crystal, space group, case, functional, result
Ca2CdO3, Immm, -, r²SCAN+D3(BJ), conduction-band effective mass 0.36 m_0
Cu2Cr3SbSe8, R-3m, ↑↑↓ spin order, PBEsol, avg. NN distance r_NN 2.429 Å
TiRh6Ga, P4/mmm, -, PET-OMat-S (machine-learned potential), incompressibility 211 GPa
MoMnSe4, C2/m, on the lattice of CrMnSe4, PBEsol+DMFT, calculated band gap E_g 0.00 eV